Simulation summary

compound, space group, case, functional, remark, result
Sr3CaSi8, R32, -, HSEsol, -, calculated gap between the highest occupied and lowest unoccupied levels 0.000 eV
In2GaAlSb4, P-4m2, "Sn-for-Sb substitution (next to 2 Al and 2 In), x_Sn = 25%", SCAN, -, calculated gap between the highest occupied and lowest unoccupied levels 0.000 eV
HfSSe, R3m, "P-for-Se substitution (site 2 of 2), 1 out of 8", GGA-PBE, -, calculated gap between the highest occupied and lowest unoccupied levels 0.000 eV
GeSi4, R3m, "neutral Si vacancy (site 2 of 8), supercell size: 40 atoms", GFN1-xTB (tight binding), -, calculated gap between the highest occupied and lowest unoccupied levels 0.000 eV
cadmium oxide (CdO), P42/mnm, "N-for-O substitution, 1 out of 16", PBEsol+D3, -, calculated gap between the highest occupied and lowest unoccupied levels 0.000 eV
MnGeO3, R3c, -, GGA-PBE, -, calculated gap between the highest occupied and lowest unoccupied levels 0.000 eV; calculated max. energy gap near E_F 0.206 eV
boron subphosphide (B6P), R-3m, "neutral P vacancy, supercell size: 28 atoms", HSE06@PBE, -, calculated gap between the highest occupied and lowest unoccupied levels 0.626 eV; net spin magnetic moment per cell 1.001 μ_B; largest single-site spin moment (m_max) 0.239 μ_B
Pb2SSe, R-3m, "As-for-Se substitution, 1 out of 7", GGA-PBEsol, -, calculated gap between the highest occupied and lowest unoccupied levels 0.000 eV
antimony telluride (Sb2Te3), R-3m, -, rVV10, -, calculated gap between the highest occupied and lowest unoccupied levels 0.115 eV
SnPt2S6, -, "Br substituting for S (next to 1 Pt and 2 Sn) in a sheet, 1 in 18", HSE03, -, calculated gap between the highest occupied and lowest unoccupied levels 1.268 eV; net spin magnetic moment per cell 1 μ_B; largest single-site spin moment (m_max) 0.404 μ_B
TiSSe, -, "P substituting for Se in a sheet, 1 in 12", optB88-vdW, -, calculated gap between the highest occupied and lowest unoccupied levels 0.000 eV
trigonal selenium, -, "substitutional Cl atom, 1 out of 27", GGA-PBE, -, calculated gap between the highest occupied and lowest unoccupied levels 0.000 eV
Au2P3, C2/m, "Cd-for-Au substitution (2-fold site), 1 out of 12", GGA-PBE, -, calculated gap between the highest occupied and lowest unoccupied levels 0.000 eV
HfZrSnSe6, P3m1, "In-for-Zr substitution, 1 out of 4", DFT-LDA, -, calculated gap between the highest occupied and lowest unoccupied levels 0.000 eV
CuPt-ordered In2AsSb, -, "neutral As antisite on the Sb site, supercell size: 28 atoms", GGA-PBEsol, -, calculated gap between the highest occupied and lowest unoccupied levels 0.000 eV
potassium tetrabromopalladate(II) (K2PdBr4), P4/mmm, "Cl-for-Br substitution, 1 out of 16", HSEsol, -, calculated gap between the highest occupied and lowest unoccupied levels 2.593 eV
GaIn3PAs3, Amm2, -, GGA-PBE, -, calculated gap between the highest occupied and lowest unoccupied levels 0.000 eV
Ge4Si, Cm, "Al-for-Ge substitution (site 1 of 8), 1 out of 24", GGA-PBEsol, -, calculated gap between the highest occupied and lowest unoccupied levels 0.000 eV
W3S4Se2, Cm, "neutral W antisite on the Se site (site 2 of 2), supercell size: 27 atoms", GGA-PBE, -, calculated gap between the highest occupied and lowest unoccupied levels 0.150 eV
hexagonal GeSb4Te7, P-3m1, "P substituting for Te (site 3 of 4), 1 in 21", DFT-LDA, -, calculated gap between the highest occupied and lowest unoccupied levels 0.000 eV
Ge7Si, P3m1, "In-for-Si substitution, 1 out of 4", GFN1-xTB (tight binding), -, calculated gap between the highest occupied and lowest unoccupied levels 0.000 eV
rock-salt indium nitride, Fm-3m, "Si-for-N substitution, 1 out of 16", GGA-PBE, "doubtful: the moment doesn't fit the electron count, so bands are partly filled on this k-mesh", calculated gap between the highest occupied and lowest unoccupied levels 0.000 eV
Cd3Ag2Hg10Te15, P1, pair in the close arrangement, r²SCAN, -, calculated gap between the highest occupied and lowest unoccupied levels 0.000 eV
GaAl6N7, R3m, "Hg-for-Al substitution (site 4 of 6), x_Hg = 16.7%", rSCAN, -, calculated gap between the highest occupied and lowest unoccupied levels 0.000 eV
berndtite (tin disulfide), P-3m1, "Al-for-Sn substitution, biaxial ε_∥ = -2.4% on (0001), 11.1% Al", r²SCAN, -, calculated gap between the highest occupied and lowest unoccupied levels 0.000 eV
Zn6S2Se3Te, P3m1, "As substituting for Se (site 1 of 3), 1 in 9", GGA-PBEsol, -, calculated gap between the highest occupied and lowest unoccupied levels 0.000 eV
ZrSnSe4, P-3m1, -, PBE+D3(BJ), -, calculated gap between the highest occupied and lowest unoccupied levels 0.124 eV
In2GaN3, P63mc, "O substituting for N (next to 1 Ga and 3 In), 1 in 18", GGA-PBE, -, calculated gap between the highest occupied and lowest unoccupied levels 0.000 eV
Ge2Si5, Imm2, "neutral Cu at an interstitial site, supercell size: 28 atoms", GGA-PBEsol, -, calculated gap between the highest occupied and lowest unoccupied levels 0.000 eV
PZT 50/50 (Pb2ZrTiO6), Pmm2, "In-for-Pb substitution, 1 out of 6", HSEsol, -, calculated gap between the highest occupied and lowest unoccupied levels 1.167 eV; net spin magnetic moment per cell 1 μ_B; largest single-site spin moment (m_max) 0.168 μ_B
Li2H2SeO5, P21, "N-for-O substitution (site 3 of 5), x_N = 5%", HSE06@PBE, -, calculated gap between the highest occupied and lowest unoccupied levels 2.992 eV; net spin magnetic moment per cell 1 μ_B; largest single-site spin moment (m_max) 0.293 μ_B
CdHgSe2, R3m, "neutral Cd-on-Hg antisite, 28-atom cell", GGA-PBE, -, calculated gap between the highest occupied and lowest unoccupied levels 0.000 eV